[r²SCAN with independent particles and G0W0's gap, at 589 nm] tetragonal CuN3 (I41/a, tetragonal), geometry: r2SCAN: birefringence δ = 1.25